First-principles data

formula, system, theory, remark, result
"aminated monoclinic HfO2(001), with 3.8 bridging NH2 and 3.8 bridging OH per nm², then modified (added HCl: 5.7 per nm²)", "recoil ejection of NH4 from the surface, kick to the intact NH4 along the outward normal, no covalent anchoring, N sitting 0.54 Å lower than the highest atom, cell area 1.06 nm², 0 K", r2SCAN molecular dynamics, "not checked against measurements; it's an ion on the surface but leaves neutral, so this includes moving an electron; may be off, as the trajectory didn't conserve energy well; the threshold for a recoil of one of its atoms alone could be quite different", critical recoil energy for the N to be ejected as NH3(ClH) 1.09 eV
"fluorinated bixbyite In2O3(111), with 10.1 F per nm²", "recoil ejection of F from the surface, outermost F atom with 1 F-In bond to the surface, recoil along the outward surface normal, 1.78 nm² cell, 0 K", r2SCAN molecular dynamics, not checked against measurements, critical recoil energy 4.22 eV; minimum recoil energy for ejection over the removal energy at frozen geometry 0.98
HF-modified a-InGaZnO4 (3.4 HF per nm² added to the bare surface), "recoil ejection of InF from the surface, InF recoiling as a unit along the outward normal, bound to the surface by 4 In–O bonds, its In initially 1.92 Å below the uppermost atom, 1.16 nm² supercell at 0 K", r2SCAN molecular dynamics, "not checked against measurements; may be off, as the trajectory didn't conserve energy well; it passes close to another atom; a learned potential made the glass; the threshold for a recoil of one of its atoms alone could be quite different", critical recoil energy for the In to be ejected as InF(OH) 13.7 eV